{"compound": "rock-salt CaS", "space_group": "Fm-3m", "method": "HSE06", "calculated band gap [eV]": 3.41, "observed": "band gap = 4.4 eV"}